Sr$_{2}$C$_{3}$ (010) (C2/m) was studied in the study of adsorption in HSE06+D4 (starting from r2SCAN's structures), where its energy change on oxygen adsorption using the HSE06 hybrid functional with Grimme's D4 dispersion equals -0.29 eV, its energy change on sulfur adsorption using the HSE06 hybrid functional with Grimme's D4 dispersion equals -1.69 eV and its HSE06+D4 adsorption energy difference (O minus S) equals 1.40 eV. Within the study of adsorption in HSE06+D4 (starting from r2SCAN's structures), AgNb$_{3}$ (001) (C2/m) (remark: on one of two sides that nearly tie) is found to have an energy change on oxygen adsorption using the HSE06 hybrid functional with Grimme's D4 dispersion of 2.08 eV.